Formula; Symmetry; Case; Functional; Remark; top zone-centre optical mode [1/cm]
Pb4SnSTe4; R-3m; +2% biaxial strain in the (10-10) plane; GGA-PBEsol; without LO-TO splitting; 179